First-principles data

Na3CuNb4O12 (space group R-3, #148) by r²SCAN → atomic volume 12 Å³/atom